Simulation summary

With HSE06 on r²SCAN geometries, we obtain for an H atom (of a hydroxyl; nearest O at 1.000 and 1.76 Å; its O has Ga at 1.87 Å (which has 4 O), Zn at 2.09 Å (4 O), Zn at 2.09 Å (4 O)) at interstitial H (charge +1; as a hydroxyl; nearest metals Ga at 2.5 Å, Zn at 2.5 Å, Zn at 2.5 Å, Zn at 2.6 Å and Ga at 3.0 Å) in amorphous InGaZnO4 (remark: such values missed their lab check, which had only other elements; a learned potential made the glass) a quadrupolar coupling C_Q(²H) of 0.195 MHz and an EFG asymmetry parameter η of 0.03.